Simulation summary

D019 WIr₃, Y_W center, site fraction 1/6 by r²SCAN -> substitution energy -0.68 eV
tetragonal magnesium selenate (I-4), Nb_Se center, site fraction 1/8 by optB88-vdW (remark: doubtful: it includes the strain energy of another functional's geometry) -> substitution energy -4.99 eV
D019 MoIr₃, Cr_Ir center, site fraction 1/18 by r²SCAN -> substitution energy 0.29 eV
tetragonal Ba₃Rh₄Sn₄ (I-42m), Ga_Sn center, site fraction 1/12 by PET-OMat-S (machine-learned potential) -> substitution energy 0.16 eV
rhombohedral CaY₃Al₈ (R3m), Ga_Al center (site 3 of 4), site fraction 1/32 by HSE -> substitution energy -0.16 eV
monoclinic LaYCo₂ (C2), Ir_Co center (site 1 of 2), site fraction 1/14 by SCAN+rVV10 (remark: doubtful: it includes the strain energy of another functional's geometry) -> substitution energy -1.78 eV
MgCdSSe (P3m1), Sb substituting for S (site 3 of 3), 1 in 9 by LDA (remark: doubtful: it includes the strain energy of another functional's geometry) -> substitution energy 3.71 eV
4Hb-TaSe2 (P63/mmc), O substituting for Se (site 2 of 2), 1 in 24 by SevenNet-0 (machine-learned potential) (remark: doubtful: it includes the strain energy of another functional's geometry) -> substitution energy -2.21 eV
tetragonal strontium molybdate, Ru_Sr center, site fraction 1/4 by GGA-PBEsol -> substitution energy 9.55 eV
orthorhombic ordered Sn₀.₃₇₅Ge₀.₆₂₅ (Pmm2), Bi_Sn center (site 1 of 3), site fraction 1/12 by HSE -> substitution energy 0.99 eV
O1-nickel dioxide, P_O center, site fraction 1/18 by SOGGA (remark: doubtful: it includes the strain energy of another functional's geometry) -> substitution energy -1.92 eV
tetragonal HfZr₄Zn₃ (P4/mmm), Ta_Zr center (next to 4 Hf, 4 Zn and 4 Zr), site fraction 1/16 by PET-OMAD-S (machine-learned potential) -> substitution energy 0.53 eV
Ga2SeTe2 (Cm), Sb substituting for Te, 1 in 14 by SOGGA -> substitution energy 1.01 eV
Nb2WCN2 (P-6m2), F substituting for N, 1 in 8 by optB88-vdW (remark: doubtful: it includes the strain energy of another functional's geometry) -> substitution energy 1.74 eV
monoclinic As2Se3 (P21/c), Te substituting for Se (site 1 of 3), 1 in 24 by LDA (remark: doubtful: it relaxed to a cell whose proportions differ from the given one's by over 8%) -> substitution energy 0.36 eV
tetragonal scheelite bismuth orthovanadate, Re_V center, site fraction 1/4 by vdW-DF (remark: doubtful: it includes the strain energy of another functional's geometry) -> substitution energy 4.53 eV